DFT results

1. Cu(111) (clean surface), surface Cu atom (bonded to 9 Cu, and to Ga of the adsorbate; level with the adsorbate-free surface's top heavy atom; one of 3 alike) beside intact adsorbed GaCl, adsorption density 1.14 nm⁻²: RPBE ΔSCF on r2SCAN+rVV10 geometries (remark: its lab check passed, but had no case like this) Cu 2p3/2 BE (vs. E_F, one-point calibration to experiment) 932.94 eV, Cu 2p3/2 binding energy shift relative to the substrate peak 0.13 eV